We ran optPBE-vdW on UNi2 in No. 63 and found that its computed E_g is 0.00 eV. When UNi2 (hexagonal Laves, P63/mmc) is measured, the band gap is 0 eV (a metal, no gap).

When Fe3Pd in No. 65 is calculated with DFT (PBEsol), the magnetization M is 2.01 Bohr magnetons per atom.

When cubic perovskite PbHfO3 is calculated with DFT (r2SCAN), the effective mass of electrons is 0.29 m_0.

When TiCo4Al3 in No. 123 (+2.4% equibiaxial strain in (110)) is calculated with vdW-DF3-opt1, the electronic density of states near the Fermi level (within about 0.2 eV) is 0.592 states/eV per atom.

When Ti2Co6B in No. 225 is calculated with MS2, the electronic density of states near the Fermi level (within about 0.2 eV) is 0.231 states/eV per atom, the spin polarisation of the electronic states near the Fermi level is -79.90 % and the maximum site-projected spin moment is 0.702 μ_B.

We ran PET-MAD-S 1.6 (machine-learned potential) on Rh2Pt3Cu2 in R3m (at 16 GPa) and found that its mean atomic volume is 13.1 Å³ per atom.

We ran DFT (PBEsol) on Ta3Si5C8 in No. 156 and found that its electronic density of states near the Fermi level (within about 0.4 eV) is 0.307 states/eV per atom.

When C2H9N5S7 in P-1 is calculated with rVV10, the E_f is 0.07 eV per atom.

We ran HSE06+D3 on C14H14N4O4 in No. 2 (+1.5% equibiaxial strain in (100)) and found that its computed E_g is 3.18 eV.

When MgZn3O4 in No. 6 (uniaxial [001] strain of -0.75%) is calculated with DFT (PBEsol) (remark: doubtful), the average high-frequency dielectric constant is 4.411 and the static refractive index n(0) averaged over directions is 2.100.

We ran DFT (r2SCAN) on ScZrN2 in No. 123 and found that its computed E_g is 0.00 eV.

We ran MACE-MPA-0 (machine-learned potential) on Cu2HgSc2S5 in No. 8 and found that its wavenumber of the lowest-lying optical phonon at the Brillouin zone centre (negative if imaginary) is 24.29 cm-1.

We ran DFT (r2SCAN) on Mn2Fe3Co2 in Cm (+5.4% shear strain between [010] and [001]) and found that its magnetization M is 2.67 Bohr magnetons per atom.

We ran hybrid DFT (HSE06) on Ni3AgCu2Al2 in No. 47 (fixed Pt3AgCu2Al2 cell) and found that its computed E_g is 0.00 eV.

When Ti4VC2N3 in No. 160 is calculated with revTPSS, the R(589 nm) is 41.85 %, the refractive index n (λ = 589 nm) is 2.150, the k at 589 nm is 2.206, the refractive index n (λ = 193 nm) is 2.041 and the k at 193 nm is 2.194.

We ran N12 on C8O4Se2 in No. 58 (under 0.5 GPa) and found that its computed E_g is 1.30 eV.